DFT results

Task: estimate the DFT-HSE06 result for the point defect Ge(Al) (site 1 of 3) in TaRh4Al5 [P4/mmm, #123] (on 1 of 20 sublattice sites).
Answer: density of states within about 0.4 eV of the Fermi level 0.255 states/eV per atom

Task: estimate the DFT-HSE06 result for IrSn [P-3m1, #164].
Answer: density of states within about 0.4 eV of the Fermi level 0.292 states/eV per atom

Q: What does HSE03 give for the neutral point defect V(F) (2-fold site) in Rb2KPdF6 [I4/m, #87] (cell size N_atoms = 30)?
A: The density of states within about 0.4 eV of the Fermi level is 0.193 states/eV per atom.

Task: estimate the HSE12s result for the neutral point defect N(i) in HfZrTi4N6 [P3m1, #156] (cell size N_atoms = 48).
Answer: density of states within about 0.4 eV of the Fermi level 0.301 states/eV per atom

Task: estimate the HSEsol result for ScZr9In2 [P4/mmm, #123].
Answer: density of states within about 0.4 eV of the Fermi level 0.839 states/eV per atom

Task: estimate the r2SCAN+rVV10 result for the neutral point defect V(As) (next to 2 Hf, 3 La and 1 Zn) in LaZnHfAs3 [P2_1/m, #11] (cell size N_atoms = 24).
Answer: density of states within about 0.4 eV of the Fermi level 0.170 states/eV per atom

Q: What does DFT-HSE06 give for the neutral point defect V(Ga) (5-fold site) in SrRh4Ga6 [P-6m2, #187] (cell size N_atoms = 33)?
A: The density of states within about 0.4 eV of the Fermi level is 0.347 states/eV per atom.

Task: estimate the OFR2 result for the neutral point defect La(i) in La2Au3Al4Si2 [Cmmm, #65] (cell size N_atoms = 33).
Answer: density of states within about 0.4 eV of the Fermi level 0.327 states/eV per atom

Task: estimate the r2SCAN+rVV10 result for ZrFe12 [Immm, #71].
Answer: density of states within about 0.4 eV of the Fermi level 0.579 states/eV per atom, spin polarisation near the Fermi level -40.57 % and largest spin moment on one atom 2.884 μB

Q: What does HSE12 give for Nb substituting for Ti (8-fold site) in Ti5CuSb3 [P63/mcm] (1 in 20)?
A: The density of states within about 0.4 eV of the Fermi level is 0.394 states/eV per atom.

Task: estimate the DFT-PBEsol result for Ru4Al5Ge [Cmmm, #65].
Answer: density of states within about 0.4 eV of the Fermi level 0.228 states/eV per atom and energy of mixing from Ru2Al3 and Ru2Ge3 in the I4/mmm structure -17.97 meV/atom

Task: estimate the HISS result for the point defect Nb(Ti) in TiCoAl [I4mm, #107] (on 1 of 9 sublattice sites).
Answer: density of states within about 0.4 eV of the Fermi level 0.515 states/eV per atom

Task: estimate the r2SCAN+D3(BJ)-ATM result for 1T-NbS2.
Answer: density of states within about 0.4 eV of the Fermi level 0.522 states/eV per atom

Q: What does DFT (LDA) give for the point defect Na(Ti) (7-fold site) in Ti5Se4 [I4/m, #87] (20% Na doping)?
A: The density of states within about 0.4 eV of the Fermi level is 0.831 states/eV per atom.

Task: estimate the r2SCAN+rVV10 result for Ti6CoRu7Al2 [C2, #5].
Answer: density of states within about 0.4 eV of the Fermi level 0.265 states/eV per atom

Task: estimate the mBEEF result for the neutral point defect Ga(Mg) in Sr3Mg2Au4Ga2 [P-3m1, #164] (cell size N_atoms = 33).
Answer: density of states within about 0.4 eV of the Fermi level 0.515 states/eV per atom